Calculated properties

Within r2SCAN+D4, PtS2 (R-3m) is found to have a net magnetic moment μ of 0.00 μB/atom.
Ni17O4(AsO6)2(AsO4)4 (P2/m) was studied in r2SCAN+U, where its net magnetic moment μ equals 0.00 μB/atom.
EuPd3B (Pm-3m) was studied in DFT (PBEsol), where its net magnetic moment μ equals 0.00 μB/atom.
NaSrSnNbO6 (F-43m) was studied in r2SCAN+rVV10, where its net magnetic moment μ equals 0.00 μB/atom.
Within r2SCAN+U+rVV10, Sr2Mn2O5 (Pbam) is found to have a net magnetic moment μ of 0.00 μB/atom.
BaMn2O3 (Immm) was studied in DFT (PBEsol), where its net magnetic moment μ equals 0.00 μB/atom.
CaPtCu (Imma) was studied in DFT (PBEsol), where its net magnetic moment μ equals 0.00 μB/atom.
Within r2SCAN meta-GGA, Th2Ni5Rh5 (Pmmm) is found to have a net magnetic moment μ of 0.00 μB/atom.